crystal & symmetry & system & functional & remark & log₁₀(N_vac/N_host) for a trapped Br fraction of 0.5 at T = 100 °C & log₁₀(N_vac/N_host) for a trapped Br fraction of 0.5 at T = 400 °C & log₁₀(N_vac/N_host) for a trapped Br fraction of 0.5 at T = 800 °C \\
\hline
IrAl & Pm-3m, #221 & bound Br–vacancy pair, with the vacancy on the Ir site, & PBEsol on rescaled r2SCAN geometries & not checked against measurements; the real crystal is probably full of vacancies, unlike this ideal one; the small cell strains the interstitial, raising its energy & -73.8 & -41.3 & -26.1 \\